Relaxed structures from a DFT study of Cd on Zn's site at the threading mixed (a+c) dislocation in ZnO (P63mc)

They can include metastable forms and reference structures, such as a clean host or a free molecule. Learned potentials proposed many of the starting structures, and made any amorphous part.

The defect in the dipole's cell (CdO336Zn335, charge +2), relaxed in r2SCAN:
672
Lattice="19.4025 -19.5811 2.2742 19.1206 19.5811 -3.3933 0 0 10.4225" pbc="T T T"
O 21.894 9.299 -1.965
O 17.097 12.11 -2.019
O 23.553 12.129 -1.99
O 15.598 14.998 -1.967
O 20.345 12.107 -1.934
Zn 28.356 7.491 -1.76
O 18.891 14.919 -1.83
O 22.134 14.93 -1.82
Zn 13.816 10.291 -1.666
Zn 26.725 10.251 -1.61
O 17.656 17.723 -1.616
O 20.873 17.715 -1.609
Zn 15.46 13.076 -1.472
Zn 26.887 4.736 -1.369
Zn 25.149 7.485 -1.426
Zn 17.019 10.214 -1.433
Zn 23.509 10.261 -1.39
Zn 25.178 13.058 -1.401
Zn 18.689 7.419 -1.316
Zn 21.945 7.456 -1.284
Zn 20.274 10.229 -1.335
Zn 18.71 13.018 -1.308
Zn 21.954 13.041 -1.286
Zn 17.248 15.823 -1.19
Zn 20.508 4.665 -1.106
Zn 23.73 4.68 -1.145
Zn 20.511 15.824 -1.131
Zn 35.777 0.894 -0.973
Zn 28.863 2.108 -0.97
Zn 32.606 1.256 -0.892
Zn 25.732 1.915 -0.905
Zn 19.271 18.618 -0.897
Zn 19.346 1.902 -0.822
Zn 22.542 1.899 -0.83
Zn 30.659 -0.506 -0.683
O 32.906 4.749 -0.656
Zn 21.322 -0.894 -0.485
Zn 24.52 -0.894 -0.51
Zn 27.692 -0.842 -0.533
O 8.457 1.938 -0.512
O 11.654 1.881 -0.527
Zn 34.609 3.754 -0.422
O 7.226 4.707 -0.287
Zn 26.577 -3.668 -0.159
Zn 13.011 0.554 -0.211
O 31.692 -4.4 -0.128
O 10.553 4.624 -0.126
O 9.031 7.48 -0.085
Zn 29.874 -3.549 0.032
Zn 3.656 0.915 0.03
Zn 6.851 0.93 0.015
Zn 10.03 0.876 0.004
O 29.866 4.762 0.03
O 10.694 10.324 0.054
Zn 28.384 -6.428 0.156
Zn 17.03 -3.749 0.153
Zn 5.591 3.735 0.246
O 12.306 7.389 0.166
O 28.265 7.527 0.205
Zn 8.838 3.717 0.308
O 13.866 10.31 0.33
Zn 31.557 3.934 0.405
O 13.954 4.405 0.354
Zn 7.369 6.544 0.434
O 26.661 10.295 0.359
Zn 31.619 -6.325 0.466
Zn 12.127 3.577 0.516
O 15.469 7.363 0.48
O 25.112 7.487 0.542
O 15.505 13.112 0.517
O 12.343 -4.734 0.648
O 26.842 4.707 0.599
Zn 10.598 6.472 0.601
Zn 29.94 6.623 0.625
O 17.054 10.232 0.555
O 20.278 10.244 0.644
O 23.479 10.286 0.583
O 25.123 13.115 0.572
Zn 15.579 -6.584 0.69
O 33.833 -1.732 0.673
O 18.715 7.405 0.67
O 21.944 7.445 0.692
O 18.72 13.057 0.675
O 21.932 13.084 0.691
O 10.74 -7.495 0.809
O 17.244 4.547 0.774
O 23.737 4.643 0.83
Zn 12.232 9.284 0.791
Zn 28.329 9.379 0.82
O 17.267 15.886 0.8
Zn 33.332 -3.652 0.871
O 20.526 4.619 0.878
Zn 13.825 6.331 0.935
O 20.495 15.883 0.852
O 35.784 0.992 1.009
O 28.938 1.972 1.006
Zn 13.799 12.201 0.957
Zn 14.049 -3.933 1.052
O 32.604 1.32 1.079
O 25.77 1.849 1.074
Zn 26.765 6.598 1.083
Zn 15.398 9.268 1.066
Zn 25.116 9.353 1.129
O 19.243 18.687 1.082
O 7.589 -7.467 1.191
Zn 12.422 -6.6 1.229
O 9.297 -4.692 1.221
O 16.16 1.714 1.183
O 19.369 1.826 1.164
O 22.574 1.842 1.152
Zn 28.478 3.854 1.176
Zn 18.652 9.297 1.244
Zn 17.066 12.103 1.2
Zn 23.558 12.131 1.247
Zn 15.567 14.945 1.242
O 30.615 -0.562 1.265
Zn 17.072 6.473 1.25
Zn 23.572 6.538 1.321
Zn 21.902 9.325 1.269
Zn 20.33 12.103 1.296
Zn 10.817 -9.351 1.407
O 27.708 -0.938 1.437
Zn 35.498 -0.931 1.405
Zn 15.578 3.626 1.357
Zn 20.339 6.523 1.371
Zn 18.871 14.886 1.394
Zn 22.115 14.906 1.413
O 6.199 -4.635 1.476
O 11.327 -1.96 1.527
O 21.344 -0.966 1.499
O 24.552 -0.96 1.471
Zn 25.358 3.739 1.478
O 34.534 3.878 1.529
O 14.921 -1.381 1.56
O 18.122 -1.025 1.561
Zn 32.508 -0.66 1.601
Zn 18.893 3.725 1.553
Zn 22.151 3.734 1.578
Zn 17.644 17.662 1.611
Zn 20.849 17.675 1.621
Zn 9.248 -6.581 1.712
O 8.165 -1.829 1.665
O 12.963 0.578 1.743
Zn 10.947 -3.847 1.776
O 23.355 -3.752 1.789
O 26.622 -3.744 1.833
O 4.963 -1.835 1.754
Zn 27.421 0.987 1.779
Zn 30.706 1.504 1.819
Zn 34.268 1.957 1.828
O 20.134 -3.762 1.866
Zn 17.817 0.902 1.928
Zn 20.986 0.942 1.899
Zn 24.195 0.948 1.862
O 20.145 -14.888 2.041
O 23.364 -14.881 1.96
O 21.906 -6.547 2.038
O 25.15 -6.534 2.01
O 29.956 -3.644 2.038
O 10.048 0.946 1.977
O 3.682 0.957 2.011
O 6.882 0.978 1.995
O 21.905 -12.114 2.117
O 25.152 -12.094 2.084
O 23.573 -9.324 2.103
O 26.836 -9.296 2.143
O 28.422 -6.47 2.144
O 16.964 -3.886 2.114
Zn 7.819 -3.718 2.096
Zn 14.85 0.631 2.109
O 20.343 -9.343 2.215
O 18.692 -6.595 2.232
Zn 4.622 -3.723 2.231
Zn 22.961 -1.854 2.215
Zn 26.162 -1.844 2.221
Zn 29.379 -1.731 2.183
O 5.616 3.778 2.231
Zn 19.861 -18.698 2.346
O 16.985 -14.831 2.251
O 18.694 -12.094 2.294
Zn 19.766 -1.862 2.277
Zn 13.051 -1.463 2.348
O 31.37 3.668 2.268
O 8.879 3.775 2.299
Zn 16.587 -1.975 2.377
Zn 9.825 -0.976 2.353
Zn 6.582 -0.923 2.433
O 7.39 6.579 2.417
Zn 21.773 -15.876 2.549
O 17.112 -9.336 2.492
O 31.677 -6.323 2.47
Zn 21.768 -4.648 2.53
Zn 24.988 -4.63 2.502
Zn 3.358 -0.938 2.477
O 12.206 3.667 2.521
O 15.481 -12.087 2.636
Zn 28.286 -4.548 2.624
Zn 33.047 4.638 2.573
O 10.638 6.503 2.589
O 29.852 6.529 2.593
Zn 18.59 -15.898 2.674
Zn 23.541 -13.054 2.68
Zn 25.206 -10.231 2.735
Zn 23.541 -7.442 2.68
Zn 26.783 -7.403 2.717
O 15.485 -6.55 2.654
Zn 18.631 -4.697 2.712
Zn 11.732 1.74 2.692
Zn 2.083 1.855 2.735
Zn 5.285 1.884 2.707
Zn 8.492 1.875 2.719
Zn 20.328 -13.074 2.781
Zn 21.985 -10.265 2.777
Zn 28.443 -10.223 2.835
Zn 20.352 -7.473 2.799
O 12.272 9.284 2.787
O 28.257 9.319 2.786
O 13.915 -9.313 2.912
Zn 30.033 -7.353 2.915
O 13.842 -3.674 2.903
O 33.408 -3.577 2.878
Zn 7.242 4.68 2.937
O 13.877 6.323 2.938
Zn 17.155 -13.042 3.036
Zn 18.782 -10.257 2.97
O 13.851 12.195 2.958
O 12.309 -12.06 3.111
Zn 17.164 -7.474 3.095
Zn 31.594 -4.404 3.053
O 28.342 3.719 3.139
Zn 10.537 4.586 3.085
O 26.689 6.522 3.052
Zn 9.01 7.477 3.133
O 15.438 9.247 3.062
O 25.077 9.317 3.099
O 12.33 -6.512 3.196
Zn 15.505 -4.664 3.203
O 17.105 6.429 3.24
O 18.672 9.277 3.228
O 21.894 9.298 3.245
O 17.099 12.106 3.192
O 23.553 12.129 3.22
O 15.602 14.986 3.245
Zn 15.591 -10.253 3.319
Zn 30.04 4.697 3.269
O 23.532 6.478 3.296
Zn 10.655 10.33 3.269
O 20.346 12.106 3.276
O 10.731 -9.287 3.374
O 35.47 -0.857 3.382
O 15.641 3.541 3.363
O 20.335 6.475 3.351
Zn 12.243 7.38 3.374
Zn 28.354 7.481 3.442
O 18.894 14.915 3.381
O 22.135 14.928 3.391
Zn 13.987 -13.007 3.479
O 25.278 3.646 3.452
O 18.898 3.653 3.543
Zn 13.843 4.407 3.534
Zn 13.815 10.289 3.545
Zn 14.004 -7.474 3.561
O 32.435 -0.624 3.555
O 22.113 3.658 3.559
Zn 26.726 10.248 3.6
O 17.672 17.714 3.595
O 20.879 17.712 3.603
O 9.165 -6.504 3.679
O 10.808 -3.71 3.739
Zn 15.41 7.357 3.693
Zn 15.461 13.068 3.741
Zn 12.407 -10.224 3.774
O 24.123 0.858 3.842
O 27.323 0.879 3.757
O 30.621 1.339 3.811
O 34.251 2.089 3.794
Zn 25.145 7.487 3.785
Zn 17.019 10.211 3.778
Zn 23.508 10.261 3.821
Zn 25.179 13.057 3.809
Zn 12.514 -4.684 3.898
Zn 33.842 -1.877 3.89
O 17.772 0.827 3.904
O 20.937 0.86 3.877
Zn 26.862 4.747 3.854
Zn 18.688 7.418 3.895
Zn 21.943 7.455 3.927
Zn 20.274 10.228 3.876
Zn 18.711 13.015 3.904
Zn 21.955 13.04 3.925
Zn 17.205 4.605 3.983
Zn 17.248 15.818 4.019
Zn 10.838 -7.457 4.055
O 7.737 -3.638 4.069
O 14.767 0.575 4.068
Zn 28.852 2.078 4.127
Zn 20.504 4.664 4.105
Zn 23.723 4.678 4.065
Zn 20.512 15.822 4.079
O 4.574 -3.659 4.209
O 22.915 -1.925 4.194
O 26.122 -1.918 4.199
O 29.293 -1.875 4.166
Zn 35.769 0.899 4.241
O 19.875 -18.642 4.327
O 19.714 -1.937 4.255
O 12.962 -1.327 4.31
O 9.737 -0.886 4.34
Zn 32.584 1.249 4.262
Zn 25.731 1.907 4.306
Zn 19.279 18.617 4.314
Zn 7.628 -7.458 4.436
O 16.585 -2.104 4.354
O 6.517 -0.849 4.415
Zn 16.146 1.855 4.394
Zn 19.345 1.902 4.388
Zn 22.539 1.898 4.379
O 21.783 -15.831 4.528
Zn 9.328 -4.724 4.468
O 21.71 -4.692 4.506
O 24.961 -4.668 4.485
O 3.314 -0.874 4.457
Zn 30.675 -0.569 4.456
O 32.933 4.797 4.529
O 18.576 -15.833 4.649
O 28.292 -4.593 4.623
O 23.543 -13.02 4.659
O 25.209 -10.215 4.716
O 23.517 -7.45 4.657
O 26.794 -7.409 4.705
O 18.535 -4.757 4.678
Zn 6.191 -4.658 4.715
Zn 21.321 -0.894 4.726
Zn 24.517 -0.891 4.7
Zn 27.691 -0.836 4.699
O 2.04 1.912 4.712
O 5.247 1.938 4.686
O 8.458 1.938 4.699
O 11.655 1.881 4.684
O 20.309 -13.036 4.755
O 21.961 -10.247 4.751
O 28.471 -10.209 4.824
O 20.292 -7.485 4.768
Zn 11.25 -2.078 4.767
Zn 14.895 -1.3 4.793
Zn 18.106 -0.914 4.783
Zn 34.602 3.754 4.778
O 18.73 -10.246 4.938
O 30.083 -7.355 4.917
Zn 8.127 -1.879 4.895
O 7.226 4.706 4.924
O 17.104 -13 5.001
Zn 23.333 -3.69 5.014
Zn 26.581 -3.674 5.046
Zn 4.932 -1.872 4.984
Zn 13.011 0.554 5
Zn 18.301 -17.736 5.095
O 17.072 -7.508 5.061
O 31.69 -4.4 5.083
Zn 20.136 -3.683 5.098
O 10.553 4.624 5.085
O 9.031 7.479 5.126
Zn 23.401 -14.911 5.193
Zn 25.135 -6.486 5.241
O 15.346 -4.774 5.157
Zn 3.657 0.914 5.241
Zn 6.851 0.93 5.226
Zn 10.03 0.875 5.215
O 29.839 4.793 5.236
Zn 20.207 -14.927 5.279
Zn 25.161 -12.094 5.314
O 15.509 -10.269 5.285
Zn 23.584 -9.298 5.337
Zn 21.914 -6.495 5.273
Zn 29.871 -3.544 5.252
O 10.695 10.322 5.266
O 13.89 -13.046 5.442
Zn 21.943 -12.117 5.355
Zn 26.821 -9.274 5.368
Zn 28.385 -6.431 5.367
Zn 17.03 -3.749 5.364
O 12.305 7.389 5.377
O 28.248 7.543 5.409
Zn 17.084 -14.89 5.505
Zn 18.766 -12.11 5.538
Zn 20.383 -9.319 5.456
O 13.894 -7.519 5.526
Zn 18.733 -6.541 5.475
Zn 5.591 3.735 5.456
Zn 8.838 3.716 5.519
O 13.866 10.31 5.541
Zn 31.577 4.119 5.629
O 13.953 4.405 5.564
Zn 7.369 6.543 5.645
O 26.655 10.302 5.569
O 12.316 -10.27 5.74
Zn 17.184 -9.346 5.734
Zn 31.618 -6.327 5.676
Zn 12.127 3.577 5.728
O 15.468 7.364 5.692
O 15.503 13.117 5.731
O 26.806 4.734 5.818
Zn 10.598 6.472 5.812
Zn 29.922 6.656 5.834
O 25.101 7.497 5.753
O 17.052 10.235 5.766
O 23.474 10.291 5.794
O 25.121 13.118 5.783
Zn 15.577 -12.133 5.873
Zn 15.579 -6.587 5.901
O 12.341 -4.737 5.859
O 33.874 -1.767 5.882
O 18.712 7.407 5.881
O 21.938 7.448 5.903
O 20.275 10.247 5.856
O 18.719 13.058 5.887
O 21.929 13.086 5.902
O 10.74 -7.497 6.02
O 17.24 4.548 5.985
O 23.719 4.647 6.039
Zn 12.233 9.283 6.003
Zn 28.325 9.392 6.031
O 17.264 15.886 6.01
Zn 33.334 -3.666 6.083
O 28.765 2.001 6.077
O 20.518 4.621 6.089
Zn 13.825 6.331 6.146
O 20.492 15.884 6.063
Zn 14.005 -9.362 6.156
O 35.827 0.981 6.22
O 32.74 1.229 6.213
Zn 13.799 12.2 6.169
Zn 14.048 -3.939 6.261
O 25.725 1.852 6.288
Zn 26.755 6.621 6.303
Zn 15.397 9.268 6.278
Zn 25.111 9.362 6.341
O 19.236 18.688 6.295
Zn 12.417 -12.117 6.36
O 7.59 -7.469 6.402
Zn 12.421 -6.603 6.44
O 9.297 -4.693 6.432
O 30.664 -0.704 6.398
O 16.157 1.715 6.394
O 19.362 1.827 6.374
O 22.556 1.843 6.362
Zn 28.444 3.877 6.365
Zn 17.064 12.105 6.412
Zn 17.07 6.473 6.462
Zn 23.565 6.541 6.532
Zn 18.65 9.299 6.455
Zn 21.899 9.327 6.48
Zn 20.329 12.105 6.507
Zn 23.556 12.135 6.459
Zn 15.561 14.953 6.453
Zn 10.815 -9.353 6.617
Zn 35.515 -0.934 6.615
Zn 15.576 3.626 6.569
Zn 20.336 6.525 6.582
Zn 18.868 14.888 6.604
Zn 22.113 14.909 6.624
O 6.2 -4.637 6.687
O 11.327 -1.961 6.738
O 21.343 -0.966 6.711
O 24.548 -0.961 6.682
O 27.72 -0.921 6.675
Zn 25.336 3.742 6.688
O 34.544 3.872 6.736
O 14.922 -1.378 6.772
O 18.122 -1.024 6.772
Zn 32.544 -0.693 6.804
Zn 18.887 3.725 6.765
Zn 22.14 3.735 6.792
Zn 17.636 17.661 6.821
Zn 20.845 17.677 6.831
Zn 9.248 -6.582 6.923
O 8.167 -1.83 6.876
Zn 10.947 -3.848 6.987
O 23.355 -3.754 6.999
O 26.62 -3.746 7.04
O 4.966 -1.837 6.965
O 12.962 0.577 6.955
Zn 27.371 1.002 7.008
Cd 30.686 1.553 6.991
Zn 34.311 1.948 7.04
O 18.25 -17.667 7.069
O 20.135 -3.762 7.077
Zn 17.812 0.902 7.139
Zn 20.974 0.94 7.111
Zn 24.165 0.942 7.075
O 23.364 -14.882 7.171
O 21.906 -6.547 7.249
O 25.149 -6.534 7.222
O 10.049 0.946 7.188
O 3.69 0.956 7.222
O 6.885 0.978 7.206
O 20.146 -14.889 7.251
O 21.907 -12.114 7.328
O 25.153 -12.095 7.295
O 23.574 -9.324 7.314
O 16.965 -3.884 7.324
Zn 7.82 -3.718 7.307
O 29.946 -3.666 7.26
Zn 14.848 0.631 7.321
O 20.345 -9.342 7.426
O 26.835 -9.299 7.354
O 18.695 -6.592 7.443
O 28.419 -6.479 7.355
Zn 4.623 -3.724 7.442
Zn 22.959 -1.858 7.426
Zn 26.162 -1.848 7.419
Zn 29.396 -1.746 7.407
O 5.619 3.778 7.442
O 16.989 -14.83 7.469
O 18.699 -12.092 7.505
Zn 19.765 -1.862 7.488
O 8.881 3.775 7.51
O 31.401 3.752 7.463
Zn 19.859 -18.697 7.554
Zn 16.587 -1.974 7.588
Zn 13.052 -1.466 7.559
Zn 9.826 -0.976 7.564
Zn 6.584 -0.923 7.644
O 7.391 6.579 7.629
O 17.119 -9.327 7.701
O 31.677 -6.326 7.68
Zn 21.767 -4.649 7.742
Zn 24.987 -4.631 7.713
Zn 3.362 -0.939 7.688
O 12.207 3.667 7.733
Zn 21.773 -15.877 7.759
O 15.498 -12.066 7.839
Zn 28.275 -4.56 7.835
Zn 33.102 4.651 7.818
O 10.638 6.504 7.801
O 29.85 6.546 7.8
Zn 18.591 -15.901 7.884
Zn 23.541 -13.055 7.891
Zn 25.206 -10.233 7.946
Zn 23.54 -7.443 7.891
Zn 26.78 -7.408 7.93
O 15.486 -6.547 7.866
Zn 18.631 -4.695 7.923
Zn 11.732 1.74 7.903
Zn 2.094 1.856 7.947
Zn 5.29 1.885 7.918
Zn 8.494 1.875 7.931
Zn 20.33 -13.075 7.991
Zn 21.986 -10.265 7.988
Zn 28.443 -10.224 8.046
Zn 20.352 -7.473 8.01
O 12.273 9.286 7.999
O 28.257 9.325 7.997
O 13.918 -9.309 8.122
Zn 30.033 -7.355 8.127
O 13.841 -3.671 8.112
O 33.398 -3.569 8.094
Zn 7.244 4.68 8.149
O 13.878 6.323 8.15
Zn 17.16 -13.039 8.245
Zn 18.784 -10.255 8.181
O 13.852 12.197 8.171
O 12.31 -12.052 8.328
Zn 17.166 -7.468 8.306
Zn 31.589 -4.408 8.263
O 28.372 3.696 8.343
Zn 10.538 4.586 8.296
O 26.698 6.521 8.271
Zn 9.011 7.478 8.345
O 15.438 9.248 8.274
O 25.078 9.316 8.311
O 12.33 -6.509 8.407
Zn 15.505 -4.66 8.414
O 18.671 9.278 8.44
Zn 15.599 -10.237 8.532
Zn 30.041 4.723 8.488
O 17.107 6.43 8.451
O 23.535 6.479 8.507
Zn 10.655 10.332 8.48
O 10.729 -9.282 8.584
O 35.455 -0.859 8.595
O 15.643 3.541 8.575
O 20.337 6.476 8.563
Zn 12.244 7.381 8.585
Zn 14.01 -12.964 8.69
O 25.289 3.652 8.664
Zn 13.844 4.408 8.746
Zn 14.005 -7.469 8.772
O 32.403 -0.591 8.772
O 18.901 3.653 8.755
O 22.12 3.659 8.773
O 9.164 -6.502 8.89
Zn 15.411 7.358 8.904
Zn 12.407 -10.212 8.985
O 10.808 -3.709 8.951
O 27.361 0.913 8.999
O 34.255 2.085 9.014
Zn 12.515 -4.681 9.11
Zn 33.811 -1.857 9.098
O 17.774 0.827 9.116
O 20.94 0.861 9.09
O 24.131 0.86 9.057
O 30.651 1.421 9.193
Zn 17.207 4.605 9.195
Zn 10.838 -7.452 9.266
O 7.736 -3.636 9.28
O 14.768 0.576 9.28
O 4.573 -3.657 9.42
O 22.916 -1.924 9.406
O 26.124 -1.917 9.399
O 29.329 -1.851 9.392
O 19.893 -18.646 9.535
O 19.714 -1.937 9.466
O 12.962 -1.327 9.522
Zn 7.626 -7.453 9.648
O 16.586 -2.104 9.565
O 9.737 -0.886 9.551
O 6.516 -0.849 9.626
Zn 16.147 1.856 9.606
O 21.788 -15.831 9.739
Zn 9.327 -4.721 9.68
O 21.71 -4.691 9.717
O 24.962 -4.665 9.697
O 3.312 -0.873 9.669
O 28.289 -4.586 9.835
O 18.588 -15.833 9.86
O 23.545 -13.019 9.87
O 25.21 -10.213 9.927
O 23.517 -7.448 9.868
O 26.794 -7.407 9.917
O 18.535 -4.757 9.89
Zn 6.19 -4.656 9.926
O 2.039 1.912 9.925
O 5.246 1.938 9.898
O 20.311 -13.035 9.966
O 21.962 -10.246 9.962
O 28.471 -10.208 10.035
O 20.292 -7.484 9.98
Zn 11.25 -2.077 9.979
Zn 14.895 -1.299 10.004
Zn 18.106 -0.914 9.995
O 18.73 -10.246 10.15
O 30.083 -7.353 10.128
Zn 8.126 -1.877 10.106
O 17.105 -12.998 10.211
Zn 23.332 -3.689 10.227
Zn 4.93 -1.871 10.195
Zn 18.328 -17.736 10.309
O 17.071 -7.507 10.273
Zn 20.136 -3.683 10.31
Zn 23.405 -14.91 10.404
O 15.344 -4.771 10.368
Zn 20.215 -14.925 10.491
Zn 25.162 -12.093 10.525
O 15.51 -10.267 10.498
Zn 23.584 -9.296 10.549
Zn 21.914 -6.495 10.485
Zn 25.135 -6.484 10.452
Zn 21.945 -12.115 10.566
Zn 26.821 -9.273 10.58
Zn 17.095 -14.89 10.708
O 13.9 -13.042 10.653
Zn 18.768 -12.109 10.749
Zn 20.383 -9.319 10.667
O 13.894 -7.517 10.736
Zn 18.733 -6.54 10.688
Zn 17.186 -9.344 10.947
O 12.317 -10.267 10.95
Zn 15.586 -12.127 11.093
Zn 14.006 -9.359 11.369
Zn 12.423 -12.113 11.568
O 18.251 -17.666 12.284
